Simulation summary

## Ta<sub>2</sub>Ru<sub>5</sub>P (Pbam, No. 55)
r²SCAN results
Ru–P nearest-neighbor distance: 2.45 Å
Ta–Ru nearest-neighbor distance: 2.64 Å

## Mg4PdSn3 (P4/mmm)
r²SCAN results
Mg–Pd nearest-neighbor distance: 2.76 Å
Mg–Sn nearest-neighbor distance: 3.15 Å

## YRh<sub>2</sub>Sn (I4/mmm, No. 139)
r²SCAN results
Rh–Sn nearest-neighbor distance: 2.87 Å
Y–Rh nearest-neighbor distance: 2.87 Å

## Ir<sub>2</sub>TiIn (P4/mmm, No. 123)
r²SCAN results
Ir–Ti nearest-neighbor distance: 2.65 Å
Ir–In nearest-neighbor distance: 2.89 Å

## CsLiCoSe2 (I-4m2)
r2SCAN+rVV10 results
Co–Se nearest-neighbor distance: 2.48 Å
Li–Se nearest-neighbor distance: 2.48 Å
Cs–Se nearest-neighbor distance: 3.69 Å

## ErAgSn (P-62m)
r²SCAN results
Ag–Sn nearest-neighbor distance: 2.81 Å
Er–Sn nearest-neighbor distance: 3.11 Å

## Ga2UBr8 (C2/m)
r2SCAN+rVV10 results
Ga–Br nearest-neighbor distance: 2.30 Å
U–Br nearest-neighbor distance: 2.67 Å

## Ta<sub>3</sub>Mo (P2<sub>1</sub>/m, No. 11)
r²SCAN results
Ta–Mo nearest-neighbor distance: 2.70 Å

## Cs2Hg5 (C2/m)
r²SCAN results
shortest Hg–Hg distance: 3.06 Å
Cs–Hg nearest-neighbor distance: 3.72 Å

## NbW<sub>2</sub> (Fmmm, No. 69)
r²SCAN results
shortest W–W distance: 2.72 Å
shortest Nb–Nb distance: 2.77 Å

## Ca<sub>8</sub>Mg (I4/mmm, No. 139)
r²SCAN results
shortest Ca–Ca distance: 3.70 Å
Ca–Mg nearest-neighbor distance: 3.76 Å

## Au<sub>2</sub>In<sub>3</sub>Ga<sub>9</sub> (Immm, No. 71)
r²SCAN results
shortest Ga–Ga distance: 2.59 Å
Au–Ga nearest-neighbor distance: 2.65 Å
In–Ga nearest-neighbor distance: 3.01 Å

## C<sub>3</sub>H<sub>6</sub>O<sub>2</sub> (Pnma, No. 62)
r2SCAN+rVV10 results
H–O nearest-neighbor distance: 0.98 Å
C–H nearest-neighbor distance: 1.09 Å
C–O nearest-neighbor distance: 1.22 Å

## PbBiOsO6 (P-31c)
r²SCAN results
Os–O nearest-neighbor distance: 1.90 Å
Bi–O nearest-neighbor distance: 2.27 Å
Pb–O nearest-neighbor distance: 2.51 Å

## MgHfCl<sub>6</sub> (P-31c, No. 163)
r2SCAN+rVV10 results
Hf–Cl nearest-neighbor distance: 2.45 Å
Mg–Cl nearest-neighbor distance: 2.49 Å

## Sr<sub>2</sub>CdIrO<sub>6</sub> (C2/m, No. 12)
r²SCAN results
Ir–O nearest-neighbor distance: 1.93 Å
Cd–O nearest-neighbor distance: 2.24 Å
Sr–O nearest-neighbor distance: 2.49 Å

## WMo<sub>3</sub>Cr<sub>4</sub> (Pmmm, No. 47)
r²SCAN results
Mo–Cr nearest-neighbor distance: 2.60 Å
W–Cr nearest-neighbor distance: 2.61 Å

## Yb<sub>2</sub>SbI (R-3m, No. 166)
r2SCAN+rVV10 results
Yb–Sb nearest-neighbor distance: 3.04 Å
Yb–I nearest-neighbor distance: 3.30 Å

## C<sub>7</sub>H<sub>10</sub>N<sub>2</sub>O<sub>5</sub> (P2<sub>1</sub>, No. 4)
r2SCAN+rVV10 results
H–O nearest-neighbor distance: 0.99 Å
H–N nearest-neighbor distance: 1.05 Å
C–H nearest-neighbor distance: 1.09 Å
C–O nearest-neighbor distance: 1.25 Å
C–N nearest-neighbor distance: 1.33 Å
shortest C–C distance: 1.35 Å

## Hf<sub>2</sub>Ni<sub>4</sub>ZnGa (P-3m1, No. 164)
r²SCAN results
Ni–Ga nearest-neighbor distance: 2.43 Å
Ni–Zn nearest-neighbor distance: 2.43 Å
Hf–Ni nearest-neighbor distance: 2.66 Å

## Pd<sub>5</sub>SbSe<sub>2</sub> (I4/mmm, No. 139)
r2SCAN+rVV10 results
Pd–Se nearest-neighbor distance: 2.49 Å
shortest Pd–Pd distance: 2.80 Å
Pd–Sb nearest-neighbor distance: 2.80 Å

## Nb<sub>3</sub>V<sub>8</sub>Sn (P3m1, No. 156)
r²SCAN results
shortest V–V distance: 2.48 Å
Nb–V nearest-neighbor distance: 2.92 Å
V–Sn nearest-neighbor distance: 2.97 Å

## YNiIr (Imma, No. 74)
r²SCAN results
shortest Ni–Ni distance: 2.52 Å
Ni–Ir nearest-neighbor distance: 2.59 Å
Y–Ir nearest-neighbor distance: 2.99 Å

## Ti<sub>2</sub>V<sub>4</sub>C<sub>3</sub>P<sub>3</sub> (C2/c, No. 15)
r²SCAN results
V–C nearest-neighbor distance: 2.08 Å
Ti–C nearest-neighbor distance: 2.13 Å
V–P nearest-neighbor distance: 2.43 Å

## Ag<sub>2</sub>MnSnS<sub>4</sub> (I-42m, No. 121)
r²SCAN results
Sn–S nearest-neighbor distance: 2.42 Å
Mn–S nearest-neighbor distance: 2.43 Å
Ag–S nearest-neighbor distance: 2.55 Å

## Nd<sub>3</sub>Mn<sub>4</sub>Sn<sub>4</sub> (Immm, No. 71)
r²SCAN results
Mn–Sn nearest-neighbor distance: 2.77 Å
Nd–Sn nearest-neighbor distance: 3.24 Å

## LiNbSe3 (Cc)
r²SCAN results
Nb–Se nearest-neighbor distance: 2.48 Å
Li–Se nearest-neighbor distance: 2.59 Å

## Tl<sub>2</sub>LaAcS<sub>4</sub> (P2/m, No. 10)
r2SCAN+rVV10 results
La–S nearest-neighbor distance: 2.90 Å
Ac–S nearest-neighbor distance: 2.97 Å
Tl–S nearest-neighbor distance: 3.25 Å

## NaCaMgFeSi<sub>4</sub>O<sub>12</sub> (C2, No. 5)
r2SCAN+U results
Si–O nearest-neighbor distance: 1.59 Å
Fe–O nearest-neighbor distance: 1.96 Å
Mg–O nearest-neighbor distance: 2.03 Å
Ca–O nearest-neighbor distance: 2.34 Å
Na–O nearest-neighbor distance: 2.38 Å

## Na<sub>2</sub>Pd<sub>2</sub>PaS<sub>4</sub> (C2/m, No. 12)
r²SCAN results
Pd–S nearest-neighbor distance: 2.37 Å
Pa–S nearest-neighbor distance: 2.67 Å
Na–S nearest-neighbor distance: 2.90 Å

## LaCuTe<sub>2</sub> (P2<sub>1</sub>/c, No. 14)
r2SCAN+rVV10 results
Cu–Te nearest-neighbor distance: 2.54 Å
La–Te nearest-neighbor distance: 3.18 Å

## MnIrTe4 (P2/m)
r2SCAN+rVV10 results
Ir–Te nearest-neighbor distance: 2.65 Å
Mn–Te nearest-neighbor distance: 2.71 Å